compound	case	functional	remark	transition-state energy relative to the gas-phase reactant [eV]
HCOOH(ads) → HCOO(ads) + H(ads) on MeCp-covered Ir(211) (1.6 MeCp/nm²)	1.82 nm² cell	RPBE//rev-vdW-DF2	any barrier to entering the layer is left out	-0.15
reaction Ni(tmeda)Cl2* → NiCl2* + tmeda* on Ni/Si-terminated NiSi(111) precovered with 2.6 Si per nm²	1.54 nm² cell, tmeda: tetramethylethylenediamine	r2SCAN+rVV10//rev-vdW-DF2	the same calculation in rev-vdW-DF2 missed its lab check on clean surfaces' barriers; the saddle has no imaginary mode on a rigid slab; the surface itself rearranges; DFT didn't follow the whole path; may be bound too weakly, as this method favours another spin; further bonds break past the saddle	-0.51